Calculated properties

- Mg$_2$ZnCl$_6$ (C2/m), +2% isotropic strain within the (100) plane: PBE+D3(BJ) cell volume per atom 22.4 Å3/atom
- ordered Ga$_{0.5}$Al$_{0.5}$N (Cm), -3.6% isotropic strain within the (100) plane: PW91 hole effective mass (harmonic mean over directions) 0.646 mₑ
- ordered SbTe$_{0.5}$Se$_{0.5}$ (R$\bar{3}$m): optB88-vdW (remark: doubtful: it relaxed to a cell whose proportions differ from the given one's by over 8%) formation energy from the elements 0.00 eV per atom
- Sn$_4$Ge$_4$Se$_7$Te (Pm): rVV10 unit-cell edge length a 9.024 Å, b-axis lattice constant 4.152 Å, unit-cell parameter c 11.82 Å, density ρ 5.424 g/cm³, average nearest-neighbor distance ⟨d$_{NN}$⟩ 2.718 Å, lattice parameter β (conventional cell) 91.87 deg
- NaAgH$_2$O$_2$ (Pma2), +2.4% isotropic strain within the (010) plane: DFT (PBEsol) elastic strain energy 1.835 meV/atom, average in-plane stress (tensile positive) 1.417 GPa
- Li$_4$BaN$_2$ (I4$_1$/amd): PBE+D3(BJ) hole effective mass (harmonic mean over directions) 1.986 mₑ
- alpha-quartz silica: HSE06 hybrid DFT calculated E$_{gap}$ 7.50 eV; vs lab value: band gap 9.0 eV (quartz, approximate)
- Zn$_2$SnGeO$_6$ (R3), +1.2% isotropic strain within the (0001) plane: optB88-vdW cell volume per atom 11.3 Å3/atom